Computed values

Q: What does r2SCAN+rVV10 give for tetragonal Al2MnTe4 (No. 111)?
A: The net moment is 0.00 μB per atom.

Task: estimate the HSE06 result for hexagonal BeRbP (No. 194).
Answer: net moment 0.00 μB per atom

Q: What does r2SCAN give for monoclinic TlNa5Se4 (No. 5)?
A: The net moment is 0.00 μB per atom.

Task: estimate the r2SCAN result for PtAlSb (F-43m).
Answer: net moment 0.00 μB per atom

Task: estimate the r2SCAN result for tetragonal ULaO4 (No. 141).
Answer: net moment 0.17 μB per atom

Q: What does r2SCAN give for monoclinic Mn3Li2B2O7 (No. 9)?
A: The net moment is 0.00 μB per atom.

Task: estimate the PBE result for ferroelectric α-potassium tetrabromozincate (No. 4).
Answer: net moment 0.00 μB per atom

Q: What does r2SCAN give for GdCuZnP2 (P3m1) (remark: the magnetic order is undecided)?
A: The net moment is 1.40 μB per atom.

Task: estimate the r2SCAN+rVV10 result for tetragonal Cs4Si5P4S6 (No. 82).
Answer: net moment 0.00 μB per atom

Q: What does r2SCAN give for hexagonal ZnHf5Sb3 (No. 193)?
A: The net moment is 0.00 μB per atom.

Task: estimate the r2SCAN result for Cs2NaBiI6 (I4/m).
Answer: net moment 0.00 μB per atom

Q: What does r2SCAN give for hexagonal Mo2CuTe2I (No. 187)?
A: The net moment is 0.00 μB per atom.

Task: estimate the r2SCAN result for hexagonal Ir3CrB (No. 194).
Answer: net moment 0.00 μB per atom

Task: estimate the HSEsol result for orthorhombic PdKAs3 (No. 63).
Answer: net moment 0.00 μB per atom

Task: estimate the r2SCAN+U result for orthorhombic HfMnO3 (No. 62).
Answer: net moment 0.00 μB per atom

Q: What does r2SCAN give for Co3SiH (I4/mcm) (remark: the magnetic order is undecided)?
A: The net moment is 0.42 μB per atom.

Q: What does r2SCAN give for trigonal ZrLi2As2 (No. 164)?
A: The net moment is 0.00 μB per atom.

Q: What does PBE give for orthorhombic IrOs2Mo (No. 63)?
A: The net moment is 0.00 μB per atom.

Task: estimate the r2SCAN result for tetragonal CuSr2AgO4 (No. 123).
Answer: net moment 0.00 μB per atom

Task: estimate the PBE result for BaEuTe4 (P4/nbm).
Answer: net moment 0.00 μB per atom

Q: What does r2SCAN+rVV10 give for orthorhombic cesium stannate (No. 36)?
A: The net moment is 0.00 μB per atom.

Q: What does r2SCAN give for orthorhombic magnesium hexafluorogermanate (No. 33)?
A: The net moment is 0.00 μB per atom.

Q: What does r2SCAN give for rhombohedral Sn2Co3Ti2 (No. 166) (remark: the magnetic order is undecided)?
A: The net moment is 0.15 μB per atom.

Q: What does r2SCAN+rVV10 give for CsPO3 (Pca21)?
A: The net moment is 0.00 μB per atom.